Formula  Symmetry  Functional  Mean Ba–neighbor distance (4 nearest neighbors) [Å]  Mean Sr–neighbor distance (4 nearest neighbors) [Å]
BaSr2Mg3O6  C2  HSE  2.655  2.516